Computed values

monoclinic Ge$_2$SnN$_4$ (space group Pm) by HSE06@PBE → calculated band gap 2.4 eV
GeSi3 (space group C2/m) by GFN1-xTB (tight binding) → calculated smallest direct gap 0.676 eV